compound, symmetry, case, functional, result
orthorhombic intermetallic AgCu6, Immm, "(010)-oriented surface, 3.5 Å thick", r²SCAN, mean distance to the closest neighbouring atom 2.462 Å; slab thickness between the outermost nuclei 2.385 Å; minimum interatomic distance 2.425 Å
intermetallic Ti2Pd2In, -, "(100) film, film thickness ~11 Å, plane indexed on the ordered lattice, Pt replacing the outermost Pd atoms", PBEsol, mean distance to the closest neighbouring atom 2.650 Å; geometric thickness (center to center of the outermost atoms) 9.357 Å; minimum distance d_min from a substitution site to any atom in the rest of the slab 2.618 Å
cubic Tl2PtCl6 (thallium platinum chloride), Fm-3m, "(111)-oriented surface, 16.8 Å thick", HSE06, mean distance to the closest neighbouring atom 2.563 Å; slab thickness between the outermost nuclei 14.24 Å; minimum interatomic distance 2.313 Å
rhombohedral Ga2AlBAs4, R3m, "(11-20)-oriented surface, 5.8 Å thick", HSE06, mean distance to the closest neighbouring atom 2.256 Å; slab thickness between the outermost nuclei 4.622 Å; minimum interatomic distance 1.750 Å
monoclinic Ti2NiAs (titanium nickel arsenide), P2_1/m, "(100)-oriented surface, 9.3 Å thick", r²SCAN, mean distance to the closest neighbouring atom 2.436 Å; slab thickness between the outermost nuclei 8.449 Å; minimum interatomic distance 2.362 Å
monoclinic intermetallic Ta6Nb5, C2/m, "(001)-oriented surface, 12.4 Å thick", r²SCAN, mean distance to the closest neighbouring atom 2.729 Å; slab thickness between the outermost nuclei 11.11 Å; minimum interatomic distance 2.554 Å
O3-NaTiS2, -, "(11-20)-oriented surface, 6.9 Å thick", r²SCAN, mean distance to the closest neighbouring atom 2.461 Å; slab thickness between the outermost nuclei 5.684 Å; minimum interatomic distance 2.309 Å
tetragonal intermetallic TaCo4Ga3, I4/mmm, "(100)-oriented surface, 6.1 Å thick", r²SCAN, mean distance to the closest neighbouring atom 2.457 Å; slab thickness between the outermost nuclei 4.412 Å; minimum interatomic distance 2.395 Å